First-principles data

1. manganese disilicide [P4/mmm, tetragonal]: r²SCAN minimum Si–Si interatomic distance 2.35 Å, dNN(Mn–Si) 2.38 Å
2. Gd₃CdAlS₇ [P6₃, hexagonal]: r²SCAN modulus of rigidity (G) 33.5 GPa, Young's modulus E 84.5 GPa, Poisson's ratio ν 0.26, volumetric mass density 5.32 g/cm3, bulk modulus B 59.2 GPa, elastic anisotropy index Aᵁ 0.12